DFT results

Formula; Case; Method; Remark; (+2/0) charge transition level above the VBM of In0.5Ga0.5As [eV]
near-interface V_As plus Cl for Al2O3 on As-terminated In0.5Ga0.5As(001); 1.1 Å into the In0.5Ga0.5As from interface 1, the upper As-terminated (001) face of In0.5Ga0.5As against Al2O3; HSE; "one site in one model; one charge is only metastable; the glass itself may hold the carrier; includes a wider rearrangement of the stack; its depth differs with its charge; this method missed its lab check"; 0.65